{"formula": "the Rh vacancy on Si-terminated MnP-type RhSi(001)", "case": "ideal cut, lowest-energy termination", "xc": "r²SCAN + transition-state theory with r²SCAN vibrations", "remark": "this method missed its lab check on pure metals' adatoms; a lower path may exist; may depend on the cell's size; this ideal face wouldn't be stable in equilibrium", "log10 D of the defect itself, not weighted by its concentration, in cm²/s at 300 °C across [010]": -11.8}
{"formula": "Li vacancy on Li-terminated L12 Al3Li(100)", "case": "lowest-energy surface reconstruction found within the (1×1) cell", "xc": "RPBE + transition-state theory with r²SCAN vibrations", "remark": "the same calculation in r2SCAN missed its lab check on pure metals' adatoms; its lowest form is Al vacancy plus Al on Li's site; this form of the face wouldn't be stable in equilibrium", "log10 of the single-defect diffusivity in cm² s⁻¹ at 300 °C": -6.4, "lg(δD) for surface mass transport, δD in cm³/s, T = 100 °C, stoichiometric crystal": -19.2, "lg(δD) for surface mass transport, δD in cm³/s, T = 300 °C, stoichiometric crystal": -15.8, "lg(δD) for surface mass transport, δD in cm³/s, T = 400 °C, stoichiometric crystal": -14.9}